## initially clean Ir(100) after adsorption of 20.4 O atoms per nm², surface area of 1.18 nm² per cell
r²SCAN+rVV10 results
remark: a rebuilt layer, which a real surface needn't reach; from a provisional projection; r2SCAN+rVV10's magnetism here may be an artefact; this coverage is unstable against its neighbours, or a lower structure was missed
initial-state average ICOHP of the back bonds to Ir left unbroken, for surface Ir that gains 1 added O neighbours: -1.46 eV
final-state average ICOHP of the unbroken back bonds to Ir of surface Ir atoms having 1 added O neighbors: -1.49 eV